Within r²SCAN, MgHf5 (P4/mmm) is found to have a density of states within about 0.2 eV of the Fermi level of 1.006 states/eV per atom.

Pt2ScYMg (I-4m2) ((001) in-plane biaxial strain of +1.5%) was studied in revTPSS, where its density of states within about 0.2 eV of the Fermi level equals 0.731 states/eV per atom.